{"compound": "wurtzite gallium mononitride", "system": "F interstitial complexed with P at the N position, charge 0, spin 1/2, about Cs symmetry, nucleus: Ga with 4 N at 1.96 to 2.01 Å and 1 F at 2.08 Å, 3.75 Å from the atom with the most spin, mean of 2 alike", "method": "r2SCAN on HSE06 geometries", "remark": "this charge is never the stable one; the isotropic part lacks core polarization; in a test radical the isotropic part was over 25% off the all-electron value", "isotropic hyperfine parameter a(⁶⁹Ga) [MHz]": -11.9, "b(⁶⁹Ga) (axial hf term, A∥ = a + 2b) [MHz]": 0.52}
{"compound": "F⁻-induced scission of the Si-Cl bond of the halogen-etched Si model cluster Si(SiH3)3-Cl in water", "system": "associative pathway, 4 additional explicit waters, etchant concentration 1 mol/L", "method": "ωB97M-V/SMD//B3LYP-D4", "remark": "this method missed its lab check; no saddle was found, so a constrained structure stands in for it", "activation free energy from the separated reactants to the first transition state (Si–F bond formation) at 25 °C [kJ/mol]": 27.1, "Gibbs free energy of TS2 (Si–Cl bond cleavage) relative to the separated reactants at 25 °C [kJ/mol]": 16.7}